DFT results

## AuPbO2 (P63/mmc), +0.8% uniaxial strain along [0001]
PET-MAD-S 1.6 (machine-learned potential) results
volume: 18.1 Å³ per atom

## indium silver zirconium oxide (InAgZr$_{2}$O$_{6}$) (I$\bar{4}$2m)
GGA-PBE results
volume: 13.2 Å³ per atom